First-principles data

r2SCAN-L run on monoclinic cuprous chromite (C2/m, no. 12), Cu_Cr⁰, 32-atom cell finished: net spin moment of the cell = 3 μB, largest spin moment on one atom = 2.692 μB
DFT-r2SCAN run on CdHg4Zn3Te8 (Cmm2), neutral Zn-on-Hg antisite (site 1 of 3), 32-atom cell finished: mean outward shift of the defect site's first shell of neighbours = -0.144 Å, largest shift of a host atom = 0.153 Å
vdW-DF-C09 run on tetragonal AgCu2(110) slab (I4/mmm, no. 139), 9.6 Å film finished: surface energy = 1.8 J/m²
rVV10 run on hexagonal molybdenum ditelluride (P-6m2, no. 187), Mo_Te⁰ (site 2 of 4), 48-atom cell (remark: doubtful) finished: net spin moment of the cell = 0.089 μB, largest spin moment on one atom = 0.031 μB
optB86b-vdW run on trigonal ordered Sr0.75Ca0.25Al2 (P3m1, no. 156), Pb_Al (site 1 of 4), 1 in 24 finished: density of states within about 0.4 eV of the Fermi level = 0.501 states/eV per atom
r2SCAN+D3(BJ) run on monoclinic Sb2Se2Te (C2/m, no. 12) finished: calculated band gap = 0.5 eV
DFT-PBEsol run on Fr3FeF6 (Fm-3m), Mn substituting for Fe, 1 in 4 (remark: doubtful: the moment doesn't fit the electron count, so bands are partly filled on this k-mesh) finished: net spin moment of the cell = 18.74 μB, largest spin moment on one atom = 4.022 μB
DFT-r2SCAN run on monoclinic SrSbS2I(110) slab (P21/m, no. 11), 8.4 Å film finished: ionization potential = 6.3 eV